Simulation summary

Crystal; System; Functional; Remark; Result
bare monoclinic HfO2(-111); Cl atom (bonded to Cl, and to Hf of the surface) of intact adsorbed Cl2, coverage 0.76 per nm²; PBEsol ΔSCF on r2SCAN+rVV10 geometries; "not checked against measurements; at best metastable, as a reacted form is lower; less sure, as electrons probably drifted into a level that the hole pulls down"; Cl 2p3/2 core-electron binding energy shift (ΔCEBE) relative to Cl bound to Cl in an isolated Cl2 molecule -1.61 eV
AlN(10-10) fully covered with Al-OH and N-H groups (one OH per top Al, one H per top N); "Cl atom (bonded to Al; accepting an H bond from O; one of 3 alike) of intact adsorbed AlCl3, coverage 1.08 per nm²"; HSE06 ΔSCF on r2SCAN+rVV10 geometries; "not checked against measurements; the surface is metastable, as it has a lower form; a bond of the surface opens"; Cl 2p3/2 core-level shift (CLS) from the line of Cl bound to Al in gas-phase AlCl3 -2.86 eV
amorphous Al2O3 bearing 7.2 OH groups per square nanometer; "Cl atom (bonded to Ta; accepting an H bond from O; one of 4 alike) of intact adsorbed TaCl5, coverage 0.90 per nm²"; PBEsol ΔSCF on r2SCAN+rVV10 geometries; "not checked against measurements; one small patch, and a learned potential made the glass; the surface is metastable, as it has a lower form; a bond of the surface opens"; core-level Cl 2p3/2 binding-energy shift relative to Cl bonded to Ta in gaseous TaCl5, a mean over 5 such atoms -2.70 eV